Crystal  Case  Method  Remark  Mean Cl-Hf ICOHP for added Cl bonded to 2 Hf [eV]  ICOBI_avg (Cl–Hf) for added Cl with 2 Cl–Hf bonds
bare m-HfO2(001) in a rearranged geometry after 1:2 exchange of oxygen for chlorine at 5.7 O sites/nm²  1.05 nm² cell  r2SCAN+rVV10  a rebuilt layer, which a real surface needn't reach; from a provisional projection  -3.36  0.49